First-principles data

| formula | case | method | average Si–O bond length over 4 bonds to the defect Si [angstrom] |
|---|---|---|---|
| baddeleyite (zirconium oxide) | ($\mathrm{Si_{Zr}}$ + $\mathrm{Y_{Zr}}$) complex, C1-symmetric defect with net charge -1 | RPBE at r²SCAN's lattice | 1.672 |